According to r²SCAN+rVV10, a film of cobalt(0001) on bixbyite-structured yttrium oxide (110) (remark: this method failed a lab check: a work of adhesion's change between two substrates) has a work of separation of 1.30 J/m², a work of adhesion (at most twice the metal's surface energy) of 1.30 J/m² and a contact angle of 119 degrees.